When BiTaS2 (P63/mmc) is calculated with r2SCAN+rVV10, the volume is 21 Å3/atom.